Calculated properties

According to r2SCAN+rVV10, a free-standing (111) film of 5 cation layers cut from polar orthorhombic (Pca21) ZrO2 (polar axis c, with 5 H2O taken up on each face per 46 Å² cell) (remark: not checked against measurements) has an average bond length of 3-fold coordinated O at the positive polar surface of 2.12 Å, an avg. Bader charge of O (CN = 3, +P surface) of -1.32 e, an average bond length of 4-fold coordinated O at the positive polar surface of 2.21 Å, an avg. Bader charge of O (CN = 4, +P surface) of -1.35 e, an average M–OH bond length for OH attached to 1 metal center at the P+ surface of 2.14 Å and a ⟨q_Bader⟩ for OH coordinated by 1 cation on the positive polar face of -0.70 e.

At the r2SCAN+rVV10 level, an unsupported (101) nanosheet comprising 8 cationic layers of orthorhombic Pca21-HfO2 (polar axis [001], 1 added O (peroxo) per side per 36 Å² cell) (remark: not checked against measurements; it may have no barrier to the lower form; only metastable) shows an average bond length of 3-fold coordinated O at the negative polar surface of 2.10 Å, a mean Bader charge qB of oxygen with 3 cation neighbours at the negatively polarised face of -1.30 e, a mean bond length of peroxide O bound to 1 cation (at the polarization's negative face) of 1.99 Å and a mean Bader charge of peroxide O bound to 1 cation (at the polarization's negative face) of -0.62 e.

According to r2SCAN+rVV10, an unsupported (111) nanosheet comprising 2 cationic layers of orthorhombic Pca21-Hf0.5Zr0.5O2 (polar c axis, alternating Hf and Zr planes, relaxed in-plane lattice parameters, as-cut areas used, clean surfaces labeled by the as-cut polarization) (remark: not checked against measurements; the film left that phase as it relaxed, and what it became depends on the search) has an average bond length of 3-fold coordinated O at the positive polar surface of 2.14 Å, an avg. Bader charge of O (CN = 3, +P surface) of -1.33 e, an average bond length of 4-fold coordinated O at the positive polar surface of 2.19 Å and an avg. Bader charge of O (CN = 4, +P surface) of -1.34 e.